Computed values

DFT-r2SCAN predicts that Sb9Se4S2 [P-1] has a volumetric mass density of 5.630 g/cm³, an average distance from each atom to its closest neighbor of 2.683 Å, a cell length a of 7.091 Å, a b of 7.284 Å, a lattice constant c of 9.924 Å and a mean first-shell distance at the Sb site of 2.844 Å.
DFT-r2SCAN predicts that Sc3Cu2Li [P4/mmm] has a volumetric mass density of 4.014 g/cm³, an average distance from each atom to its closest neighbor of 2.825 Å, a cell length a of 3.262 Å, a lattice constant c of 10.45 Å and an average distance from the Li site to its 8 nearest neighbors of 3.095 Å.
DFT-r2SCAN predicts that CoHfGe [Pnma] has a volumetric mass density of 11.54 g/cm³, an average distance from each atom to its closest neighbor of 2.488 Å, a cell length a of 6.445 Å, a b of 3.887 Å, a lattice constant c of 7.126 Å and an average distance from the Hf site to its 13 nearest neighbors of 2.911 Å.
DFT-HSE06 gives TaPb2ScO6 [I4/m] a volumetric mass density of 9.190 g/cm³, an average distance from each atom to its closest neighbor of 2.130 Å, a cell length a of 5.704 Å, a lattice constant c of 8.178 Å and a minimum pair distance r_min around Pb sites of 2.644 Å.
DFT-r2SCAN gives Sc4ZrAu [P4/mmm] a volumetric mass density of 5.625 g/cm³, an average distance from each atom to its closest neighbor of 3.057 Å, a cell length a of 3.244 Å, a lattice constant c of 13.13 Å and an average distance from the Au site to its 12 nearest neighbors of 3.021 Å.
DFT-PBEsol predicts that YLaNa2Se4 [P2/m] has a volumetric mass density of 4.648 g/cm³, an average distance from each atom to its closest neighbor of 2.919 Å, a cell length a of 7.285 Å, a b of 4.207 Å, a lattice constant c of 7.290 Å and an angle between the a and c axes of the conventional cell of 109.5 degrees.
r²SCAN+rVV10 gives CoPtSe4 [P1] a volumetric mass density of 8.272 g/cm³, an average distance from each atom to its closest neighbor of 2.397 Å, a cell length a of 8.033 Å, a b of 8.052 Å and a lattice constant c of 8.819 Å.
DFT-r2SCAN gives Ga4InP2As3 [Imm2] a volumetric mass density of 4.976 g/cm³, an average distance from each atom to its closest neighbor of 2.418 Å, a cell length a of 3.997 Å, a b of 20.08 Å, a lattice constant c of 5.657 Å and an average distance from the As site to its 4 nearest neighbors of 2.498 Å.